Relaxed structures from a DFT study of CH2CHCH2 adsorbed on Al/Ir-terminated IrAl(110) precovered with 5.9 Al(CH3) per nm²

They can include metastable forms and reference structures, such as a clean host or a free molecule. Learned potentials proposed many of the starting structures, and made any amorphous part.

A slab (Al38C9H23Ir32), relaxed in rev-vdW-DF2 with the first 32 atoms held:
102
Lattice="10.4141 0 0 -3.4714 9.8185 0 0 0 27.5" pbc="T T F"
Ir 0.868 1.227 6
Al 3.471 1.227 6
Ir 6.075 1.227 6
Al 8.678 1.227 6
Al 0 3.682 6
Ir 2.603 3.682 6
Al 5.207 3.682 6
Ir 7.81 3.682 6
Ir -0.868 6.136 6
Al 1.736 6.136 6
Ir 4.339 6.136 6
Al 6.943 6.136 6
Al -1.736 8.591 6
Ir 0.868 8.591 6
Al 3.471 8.591 6
Ir 6.075 8.591 6
Al 0 0 8.126
Ir 2.603 0 8.126
Al 5.207 0 8.126
Ir 7.81 0 8.126
Ir -0.868 2.455 8.126
Al 1.736 2.455 8.126
Ir 4.339 2.455 8.126
Al 6.943 2.455 8.126
Al -1.736 4.909 8.126
Ir 0.868 4.909 8.126
Al 3.471 4.909 8.126
Ir 6.075 4.909 8.126
Ir -2.603 7.364 8.126
Al 0 7.364 8.126
Ir 2.603 7.364 8.126
Al 5.207 7.364 8.126
Ir 0.883 1.218 10.23
Ir 6.077 1.233 10.222
Al 8.662 1.235 10.228
Ir 7.754 3.701 10.243
Al 1.71 6.15 10.248
Ir 4.361 6.12 10.247
Al 6.931 6.135 10.25
Al -1.739 8.599 10.244
Ir 0.833 8.627 10.235
Al 3.463 8.602 10.228
Al 3.483 1.287 10.323
Al -0.012 3.71 10.26
Ir 2.581 3.7 10.314
Al 5.153 3.652 10.328
Ir -0.893 6.152 10.268
Ir 6.067 8.591 10.264
Al 10.349 0.037 12.33
Al 5.169 0.09 12.309
Ir 9.458 2.435 12.317
Ir 2.6 7.452 12.31
Al 1.524 2.414 12.394
Al 6.794 2.473 12.353
Al -1.715 4.855 12.35
Al 3.431 5.089 12.395
Al 0.035 7.395 12.416
Al 5.184 7.388 12.386
Ir 7.75 0.045 12.468
Ir 6.097 4.928 12.538
Ir 0.836 4.986 12.475
Ir 7.788 7.379 12.463
Ir -0.887 9.784 12.479
Ir 3.912 2.693 12.957
Al 8.636 1.423 14.336
Al 3.37 8.491 14.336
C 1.824 4.601 14.398
Al 7.209 6.052 14.42
Al -2.017 8.767 14.388
Al 3.738 0.847 14.501
H 1.445 2.506 14.625
C 2.322 3.195 14.595
Al 5.23 3.862 14.578
C 0.482 5.059 14.624
H 2.59 5.36 14.635
H -0.262 4.332 14.96
H 0.355 6.063 15.047
H 2.778 3.099 15.595
C 8.502 1.687 16.285
C 7.796 5.829 16.295
C 3.564 8.126 16.264
C -2.516 9.161 16.261
H 0.911 0.431 16.427
C 4.127 0.501 16.405
C 5.062 4.043 16.541
H 7.998 4.766 16.499
H -1.685 6.383 16.476
H 4.579 7.73 16.45
H 6.907 8.744 16.502
H 7.472 1.978 16.558
H 9.175 2.492 16.624
H 2.847 7.352 16.587
H 0.669 9.244 16.64
H 5.109 0.917 16.681
H 4.752 5.068 16.805
H 8.745 0.78 16.858
H 3.432 9.004 16.912
H 4.311 3.353 16.953
H 7.057 6.172 17.034
H -1.802 8.747 16.989
H 3.374 0.97 17.059
H 6.007 3.849 17.068

A slab (Al38C9H23Ir32), relaxed in rev-vdW-DF2 with the first 32 atoms held:
102
Lattice="10.4141 0 0 -3.4714 9.8185 0 0 0 27.5" pbc="T T F"
Ir 0.868 1.227 6
Al 3.471 1.227 6
Ir 6.075 1.227 6
Al 8.678 1.227 6
Al 0 3.682 6
Ir 2.603 3.682 6
Al 5.207 3.682 6
Ir 7.81 3.682 6
Ir -0.868 6.136 6
Al 1.736 6.136 6
Ir 4.339 6.136 6
Al 6.943 6.136 6
Al -1.736 8.591 6
Ir 0.868 8.591 6
Al 3.471 8.591 6
Ir 6.075 8.591 6
Al 0 0 8.126
Ir 2.603 0 8.126
Al 5.207 0 8.126
Ir 7.81 0 8.126
Ir -0.868 2.455 8.126
Al 1.736 2.455 8.126
Ir 4.339 2.455 8.126
Al 6.943 2.455 8.126
Al -1.736 4.909 8.126
Ir 0.868 4.909 8.126
Al 3.471 4.909 8.126
Ir 6.075 4.909 8.126
Ir -2.603 7.364 8.126
Al 0 7.364 8.126
Ir 2.603 7.364 8.126
Al 5.207 7.364 8.126
Ir 0.868 1.228 10.225
Al -0.002 3.684 10.238
Ir 2.626 3.662 10.249
Ir -0.868 6.136 10.228
Al -1.734 8.589 10.238
Ir 6.053 8.611 10.249
Al 3.467 1.225 10.253
Ir 6.075 1.228 10.271
Al 8.683 1.231 10.253
Al 5.208 3.682 10.268
Ir 7.788 3.703 10.251
Al 1.731 6.135 10.254
Ir 4.339 6.137 10.271
Al 6.948 6.138 10.254
Ir 0.891 8.57 10.251
Al 3.471 8.592 10.268
Ir 2.623 0.04 12.334
Ir 9.526 2.415 12.334
Ir 0.89 4.953 12.334
Ir 7.788 7.32 12.334
Al 1.657 2.497 12.43
Al 6.964 2.461 12.375
Al 3.47 4.894 12.378
Al 5.208 7.38 12.376
Al -3.392 9.776 12.429
Al 1.714 9.813 12.373
Ir 7.817 0 12.505
Ir 4.333 2.456 12.507
Al -1.662 4.876 12.46
Ir 6.082 4.907 12.504
Al -0.075 7.398 12.457
Ir 2.596 7.367 12.503
Al 3.283 1.1 14.371
Al 8.868 1.353 14.37
Al 5.288 3.627 14.432
Al 1.673 5.931 14.367
Al 7 6.35 14.369
Al 3.386 8.653 14.429
C 3.008 1.005 16.314
C 9.134 1.44 16.314
C 1.754 5.606 16.301
C 6.876 6.701 16.295
C 5.502 3.479 16.381
C 3.148 8.819 16.375
H 2.145 0.35 16.516
H -0.408 2.081 16.523
H 1.545 4.54 16.488
H 7.1 7.765 16.475
H 6.658 0.055 16.691
H 5.453 2.429 16.708
H 6.462 3.9 16.718
H 2.731 5.854 16.745
H 5.878 6.479 16.707
H 2.185 8.398 16.699
H 9.313 0.452 16.766
H 3.878 0.577 16.837
H 8.266 1.889 16.824
H 2.805 1.99 16.762
H 0.985 6.187 16.837
H 4.701 4.02 16.912
H 7.608 6.109 16.868
H 3.943 8.287 16.925
H -0.001 4.611 18.817
H 8.34 3.312 18.984
C -0.94 5.152 18.982
H 0.088 7.053 19.046
C 8.315 4.398 19.063
C -0.866 6.53 19.093
H 7.347 4.869 19.241
H -1.762 7.131 19.261

A slab (Al38C9H23Ir32), relaxed in rev-vdW-DF2 with the first 32 atoms held:
102
Lattice="10.4141 0 0 -3.4714 9.8185 0 0 0 27.5" pbc="T T F"
Ir 0.868 1.227 6
Al 3.471 1.227 6
Ir 6.075 1.227 6
Al 8.678 1.227 6
Al 0 3.682 6
Ir 2.603 3.682 6
Al 5.207 3.682 6
Ir 7.81 3.682 6
Ir -0.868 6.136 6
Al 1.736 6.136 6
Ir 4.339 6.136 6
Al 6.943 6.136 6
Al -1.736 8.591 6
Ir 0.868 8.591 6
Al 3.471 8.591 6
Ir 6.075 8.591 6
Al 0 0 8.126
Ir 2.603 0 8.126
Al 5.207 0 8.126
Ir 7.81 0 8.126
Ir -0.868 2.455 8.126
Al 1.736 2.455 8.126
Ir 4.339 2.455 8.126
Al 6.943 2.455 8.126
Al -1.736 4.909 8.126
Ir 0.868 4.909 8.126
Al 3.471 4.909 8.126
Ir 6.075 4.909 8.126
Ir -2.603 7.364 8.126
Al 0 7.364 8.126
Ir 2.603 7.364 8.126
Al 5.207 7.364 8.126
Ir 6.069 1.234 10.247
Ir 7.844 3.683 10.228
Ir -0.849 6.123 10.238
Ir 4.357 6.131 10.249
Al -1.763 8.595 10.243
Ir 0.829 8.586 10.21
Ir 0.859 1.238 10.263
Al 3.479 1.233 10.279
Al 8.658 1.224 10.274
Al 0.016 3.692 10.251
Ir 2.626 3.676 10.279
Al 5.223 3.693 10.297
Al 1.756 6.126 10.252
Al 6.919 6.138 10.263
Al 3.477 8.59 10.259
Ir 6.037 8.609 10.253
Al 6.969 2.619 12.339
Ir 2.599 7.299 12.346
Ir -2.611 7.416 12.331
Al 1.662 9.64 12.27
Al 1.735 2.48 12.352
Al 3.535 4.844 12.448
Ir 6.054 4.984 12.445
Al 8.625 5.005 12.363
Al -0.019 7.354 12.362
Al 6.897 9.809 12.36
Ir 2.553 0.01 12.483
Ir 7.735 0.082 12.472
Ir 4.401 2.329 12.516
Ir -0.863 2.501 12.468
Ir 0.876 4.915 12.49
Al 5.184 7.424 12.569
Al 6.046 1.107 14.295
Al 8.848 1.116 14.411
Al 3.191 1.402 14.437
Al -0.159 3.832 14.415
Al 1.844 6.289 14.38
Al -1.801 8.415 14.358
C 6.43 4.833 14.6
H 6.577 3.764 14.849
H 7.348 5.373 14.875
H 4.373 4.777 15.351
C 5.296 5.378 15.371
C 5.623 0.501 16.148
C 5.323 6.515 16.088
H 6.228 7.124 16.132
H 1.626 2.353 16.241
C 9.196 0.739 16.32
C 2.651 1.949 16.25
C -0.677 4.118 16.294
C 1.803 6.434 16.339
C -1.652 8.239 16.315
H 1.235 9.72 16.257
H -0.998 5.166 16.403
H 2.991 9.672 16.446
H 5.62 9.473 16.485
H -0.213 1.046 16.646
H 3.317 2.752 16.606
H 8.883 3.484 16.573
H -1.929 7.225 16.642
H 0.775 6.48 16.724
H 4.46 6.868 16.65
H 2.324 7.347 16.66
H -0.623 8.432 16.66
H 2.295 5.572 16.82
H -2.313 8.945 16.84
H 5.564 1.341 16.858
H 2.672 1.135 16.989
H 8.47 1.242 16.976
H 0.13 3.945 17.021

A slab (Al38C9H23Ir32), relaxed in rev-vdW-DF2 with the first 32 atoms held:
102
Lattice="10.4141 0 0 -3.4714 9.8185 0 0 0 27.5" pbc="T T F"
Ir 0.868 1.227 6
Al 3.471 1.227 6
Ir 6.075 1.227 6
Al 8.678 1.227 6
Al 0 3.682 6
Ir 2.603 3.682 6
Al 5.207 3.682 6
Ir 7.81 3.682 6
Ir -0.868 6.136 6
Al 1.736 6.136 6
Ir 4.339 6.136 6
Al 6.943 6.136 6
Al -1.736 8.591 6
Ir 0.868 8.591 6
Al 3.471 8.591 6
Ir 6.075 8.591 6
Al 0 0 8.126
Ir 2.603 0 8.126
Al 5.207 0 8.126
Ir 7.81 0 8.126
Ir -0.868 2.455 8.126
Al 1.736 2.455 8.126
Ir 4.339 2.455 8.126
Al 6.943 2.455 8.126
Al -1.736 4.909 8.126
Ir 0.868 4.909 8.126
Al 3.471 4.909 8.126
Ir 6.075 4.909 8.126
Ir -2.603 7.364 8.126
Al 0 7.364 8.126
Ir 2.603 7.364 8.126
Al 5.207 7.364 8.126
Ir 0.868 1.227 10.224
Al -0.001 3.684 10.237
Ir -0.868 6.136 10.227
Al -1.734 8.589 10.237
Ir 0.891 8.57 10.25
Ir 6.052 8.61 10.249
Al 3.468 1.225 10.252
Ir 6.075 1.228 10.271
Al 8.682 1.23 10.252
Ir 2.627 3.662 10.25
Al 5.207 3.682 10.27
Ir 7.787 3.703 10.251
Al 1.732 6.134 10.253
Ir 4.34 6.136 10.275
Al 6.946 6.138 10.254
Al 3.471 8.591 10.268
Ir 2.624 0.041 12.332
Ir 9.526 2.413 12.332
Ir 0.89 4.953 12.333
Ir 7.789 7.32 12.333
Al 1.656 2.496 12.428
Al 6.965 2.459 12.378
Al -1.659 4.873 12.45
Al 3.467 4.895 12.385
Al -0.076 7.4 12.449
Al 5.213 7.378 12.387
Al -3.392 9.775 12.424
Al 1.714 9.814 12.374
Ir 4.333 2.456 12.508
Ir 6.083 4.906 12.508
Ir 2.597 7.367 12.504
Ir 4.345 9.816 12.5
Al 3.278 1.102 14.371
Al 8.878 1.342 14.367
Al 5.285 3.625 14.435
Al 1.64 5.952 14.367
Al 7.046 6.322 14.371
Al 3.391 8.654 14.428
C 2.986 1.006 16.311
C 9.176 1.371 16.303
C 1.625 5.695 16.313
C 7.091 6.593 16.316
C 5.487 3.479 16.385
C 3.174 8.818 16.376
H 2.129 0.34 16.504
H -0.352 1.99 16.524
H 1.283 4.673 16.54
H 7.437 7.618 16.526
H 6.718 0.05 16.696
H 9.348 0.364 16.715
H 5.358 2.441 16.726
H 6.478 3.827 16.715
H 2.202 8.423 16.705
H 3.856 0.592 16.846
H 2.76 1.989 16.755
H 2.612 5.846 16.777
H 7.796 5.895 16.798
H 0.922 6.39 16.803
H 6.111 6.451 16.799
H 8.332 1.818 16.852
H 4.732 4.088 16.912
H 3.956 8.259 16.917
H -0.458 5.278 18.849
H 1.376 3.653 18.965
C -0.71 4.221 18.998
C 0.342 3.322 19.05
C 8.363 3.9 19.123
H 7.591 4.667 19.099
H 0.163 2.256 19.204
H 8.045 2.868 19.284

A slab (Al38C9H23Ir32), relaxed in rev-vdW-DF2 with the first 32 atoms held:
102
Lattice="10.4141 0 0 -3.4714 9.8185 0 0 0 27.5" pbc="T T F"
Ir 0.868 1.227 6
Al 3.471 1.227 6
Ir 6.075 1.227 6
Al 8.678 1.227 6
Al 0 3.682 6
Ir 2.603 3.682 6
Al 5.207 3.682 6
Ir 7.81 3.682 6
Ir -0.868 6.136 6
Al 1.736 6.136 6
Ir 4.339 6.136 6
Al 6.943 6.136 6
Al -1.736 8.591 6
Ir 0.868 8.591 6
Al 3.471 8.591 6
Ir 6.075 8.591 6
Al 0 0 8.126
Ir 2.603 0 8.126
Al 5.207 0 8.126
Ir 7.81 0 8.126
Ir -0.868 2.455 8.126
Al 1.736 2.455 8.126
Ir 4.339 2.455 8.126
Al 6.943 2.455 8.126
Al -1.736 4.909 8.126
Ir 0.868 4.909 8.126
Al 3.471 4.909 8.126
Ir 6.075 4.909 8.126
Ir -2.603 7.364 8.126
Al 0 7.364 8.126
Ir 2.603 7.364 8.126
Al 5.207 7.364 8.126
Al -0.004 3.685 10.235
Ir 2.625 3.658 10.25
Ir 7.815 3.689 10.223
Ir -0.873 6.13 10.223
Al 6.945 6.135 10.236
Ir 0.898 1.215 10.25
Al 3.472 1.227 10.272
Ir 6.073 1.224 10.273
Al 8.682 1.232 10.251
Al 5.212 3.688 10.252
Al 1.733 6.132 10.252
Ir 4.319 6.162 10.253
Al -1.74 8.584 10.252
Ir 0.871 8.594 10.273
Al 3.472 8.591 10.274
Ir 6.045 8.601 10.253
Ir 9.524 2.437 12.332
Ir 0.877 4.937 12.334
Ir 6.07 4.883 12.333
Ir -2.581 7.376 12.335
Al 5.197 0.008 12.386
Al 1.659 2.509 12.434
Al 6.967 2.476 12.372
Al 3.479 4.908 12.364
Al -0.011 7.334 12.367
Al -3.466 9.81 12.363
Ir 2.6 0.007 12.508
Ir 4.33 2.455 12.506
Al -1.734 4.907 12.538
Al 5.277 7.315 12.475
Ir 2.616 7.365 12.507
Ir 4.343 9.808 12.505
Al 3.371 1.299 14.439
Al 8.861 1.364 14.361
Al 5.361 3.838 14.362
Al 1.657 5.93 14.361
Al -1.816 8.382 14.362
Al 3.393 8.651 14.437
C 9.162 1.411 16.299
C 5.566 3.987 16.306
C 1.654 5.665 16.308
C -1.825 8.094 16.307
C 3.153 1.455 16.387
C 3.139 8.837 16.38
H -0.326 1.976 16.497
H 1.383 4.618 16.523
H 6.416 4.655 16.52
H -2.091 7.043 16.502
H 6.686 0.071 16.697
H 9.259 0.41 16.745
H 2.203 1.012 16.719
H 3.167 2.51 16.698
H 2.155 8.454 16.691
H 8.348 1.932 16.831
H 5.759 3.027 16.808
H 4.668 4.426 16.773
H 2.626 5.879 16.779
H 0.901 6.302 16.799
H -0.853 8.301 16.782
H -2.575 8.728 16.807
H 3.965 0.944 16.93
H 3.9 8.272 16.944
H -1.138 5.62 18.441
H -0.412 3.909 18.581
C -1.276 4.568 18.684
C 7.921 4.085 19.133
H 7.096 4.801 19.212
H 8.436 2.011 19.445
C 7.657 2.772 19.487
H 6.672 2.468 19.839

A slab (Al38C9H23Ir32), relaxed in rev-vdW-DF2 with the first 32 atoms held:
102
Lattice="10.4141 0 0 -3.4714 9.8185 0 0 0 27.5" pbc="T T F"
Ir 0.868 1.227 6
Al 3.471 1.227 6
Ir 6.075 1.227 6
Al 8.678 1.227 6
Al 0 3.682 6
Ir 2.603 3.682 6
Al 5.207 3.682 6
Ir 7.81 3.682 6
Ir -0.868 6.136 6
Al 1.736 6.136 6
Ir 4.339 6.136 6
Al 6.943 6.136 6
Al -1.736 8.591 6
Ir 0.868 8.591 6
Al 3.471 8.591 6
Ir 6.075 8.591 6
Al 0 0 8.126
Ir 2.603 0 8.126
Al 5.207 0 8.126
Ir 7.81 0 8.126
Ir -0.868 2.455 8.126
Al 1.736 2.455 8.126
Ir 4.339 2.455 8.126
Al 6.943 2.455 8.126
Al -1.736 4.909 8.126
Ir 0.868 4.909 8.126
Al 3.471 4.909 8.126
Ir 6.075 4.909 8.126
Ir -2.603 7.364 8.126
Al 0 7.364 8.126
Ir 2.603 7.364 8.126
Al 5.207 7.364 8.126
Ir 6.067 1.242 10.219
Al -0.009 3.658 10.236
Ir 2.631 3.659 10.24
Al 5.205 3.692 10.244
Ir -0.9 6.149 10.239
Ir 6.093 8.573 10.245
Ir 0.88 1.205 10.27
Al 3.471 1.223 10.258
Al 8.689 1.227 10.253
Ir 7.812 3.699 10.26
Al 1.743 6.148 10.262
Ir 4.345 6.128 10.269
Al 6.943 6.142 10.257
Al -1.732 8.586 10.261
Ir 0.846 8.602 10.268
Al 3.465 8.587 10.272
Al 5.309 0.071 12.309
Al 6.95 2.445 12.328
Ir 0.878 4.886 12.284
Ir 7.846 0.081 12.374
Ir 9.537 2.421 12.446
Al 1.7 2.506 12.37
Al -1.68 4.899 12.429
Al 3.437 4.953 12.435
Al -0.044 7.26 12.383
Al 5.088 7.434 12.362
Al -3.436 9.806 12.381
Ir 2.667 0 12.534
Ir 4.331 2.487 12.472
Ir 6.089 4.909 12.464
Ir 2.542 7.385 12.461
Ir 7.761 7.383 12.493
Al 3.278 1.405 14.44
Al 5.342 3.612 14.404
Al 1.357 5.866 14.411
Al 6.621 6.347 14.398
C 8.461 0.307 14.453
C 9.507 1.376 14.464
Al -1.407 8.225 14.508
Al 1.283 8.455 14.454
C 9.141 2.754 14.574
H 0.094 1.091 14.816
H 8.105 2.973 14.864
H 5.358 9.189 14.888
H 7.569 0.626 15.008
H -0.548 3.451 15
H 5.7 0.585 16.029
C 1.943 9.347 16.108
H 4.816 6.35 16.197
C 5.864 6.69 16.189
C 2.705 1.862 16.267
C 5.666 3.453 16.347
C 1.685 5.494 16.334
H 1.675 1.51 16.439
H 2.712 2.951 16.411
H 5.867 7.768 16.406
C -1.806 8.441 16.442
H 2.864 8.787 16.351
H 2.725 5.173 16.505
H 6.659 3.849 16.611
H -2.72 9.02 16.644
H 5.62 2.413 16.697
H 1.026 4.686 16.692
H 4.924 4.022 16.929
H -1.924 7.456 16.919
H -0.971 8.947 16.947
H 1.243 9.234 16.948
H 3.339 1.418 17.048
H 6.388 6.188 17.014
H 1.505 6.376 16.967

A slab (Al38C9H23Ir32, net moment 1 μB), relaxed in rev-vdW-DF2 with the first 32 atoms held:
102
Lattice="10.4141 0 0 -3.4714 9.8185 0 0 0 27.5" pbc="T T F"
Ir 0.868 1.227 6
Al 3.471 1.227 6
Ir 6.075 1.227 6
Al 8.678 1.227 6
Al 0 3.682 6
Ir 2.603 3.682 6
Al 5.207 3.682 6
Ir 7.81 3.682 6
Ir -0.868 6.136 6
Al 1.736 6.136 6
Ir 4.339 6.136 6
Al 6.943 6.136 6
Al -1.736 8.591 6
Ir 0.868 8.591 6
Al 3.471 8.591 6
Ir 6.075 8.591 6
Al 0 0 8.126
Ir 2.603 0 8.126
Al 5.207 0 8.126
Ir 7.81 0 8.126
Ir -0.868 2.455 8.126
Al 1.736 2.455 8.126
Ir 4.339 2.455 8.126
Al 6.943 2.455 8.126
Al -1.736 4.909 8.126
Ir 0.868 4.909 8.126
Al 3.471 4.909 8.126
Ir 6.075 4.909 8.126
Ir -2.603 7.364 8.126
Al 0 7.364 8.126
Ir 2.603 7.364 8.126
Al 5.207 7.364 8.126
Ir 0.868 1.227 10.225
Al -0.001 3.683 10.237
Ir -0.868 6.136 10.228
Al -1.734 8.589 10.236
Ir 6.052 8.61 10.25
Al 3.468 1.225 10.252
Ir 6.075 1.228 10.273
Al 8.682 1.23 10.251
Ir 2.627 3.662 10.251
Al 5.207 3.682 10.269
Ir 7.787 3.703 10.252
Al 1.732 6.134 10.253
Ir 4.34 6.136 10.276
Al 6.947 6.138 10.253
Ir 0.891 8.569 10.251
Al 3.471 8.591 10.267
Ir 2.624 0.04 12.333
Ir 9.526 2.413 12.332
Ir 0.89 4.952 12.333
Ir 7.789 7.32 12.332
Al 1.656 2.496 12.427
Al 6.965 2.459 12.377
Al -1.658 4.873 12.448
Al 3.467 4.894 12.385
Al -0.076 7.399 12.448
Al 5.213 7.378 12.387
Al -3.392 9.776 12.423
Al 1.714 9.813 12.374
Ir 4.334 2.456 12.507
Ir 6.083 4.906 12.509
Ir 2.597 7.367 12.505
Ir 4.345 9.816 12.501
Al 3.278 1.104 14.368
Al 8.877 1.341 14.365
Al 5.284 3.625 14.432
Al 1.64 5.953 14.365
Al 7.05 6.319 14.368
Al 3.392 8.652 14.427
C 2.989 1.012 16.311
C 9.177 1.376 16.304
C 1.615 5.687 16.312
C 7.114 6.583 16.316
C 5.487 3.481 16.384
C 3.182 8.81 16.378
H 2.123 0.359 16.506
H -0.354 2 16.518
H 1.276 4.662 16.528
H 7.458 7.609 16.525
H 6.723 0.04 16.702
H 9.356 0.371 16.717
H 5.367 2.442 16.726
H 6.476 3.836 16.71
H 2.213 8.409 16.711
H 3.856 0.585 16.843
H 2.781 1.998 16.756
H 2.6 5.837 16.784
H 7.831 5.888 16.785
H 0.907 6.377 16.802
H 6.142 6.435 16.811
H 8.329 1.817 16.852
H 4.73 4.086 16.911
H 3.97 8.252 16.913
H -0.556 5.298 18.877
H 1.314 3.706 19.005
C -0.781 4.24 19.049
C 0.287 3.361 19.112
H 7.505 4.623 19.144
C 8.302 3.882 19.188
H 0.127 2.294 19.281
H 8.017 2.843 19.363
